Calculated properties

| crystal | space group | method | net spin moment [Bohr magnetons per atom] |
|---|---|---|---|
| Al4RaLiO6N | P6_3mc, #186 | DFT (r2SCAN) | 0.00 |
| tetragonal BiOI | P4/nmm | r2SCAN+rVV10 | 0.00 |
| CsBa2Sn6 | P-3m1 | DFT (PBE) | 0.00 |
| half-Heusler BiCuMg | - | DFT (PBE) | 0.00 |